Simulation summary

hexagonal NiHf5Sb3(10-10) surface in P63/mcm, NSP calculation / r2SCAN meta-GGA / WF 4.16 eV
hexagonal Ta2N(10-10) surface in P-31m / r2SCAN meta-GGA / WF 3.42 eV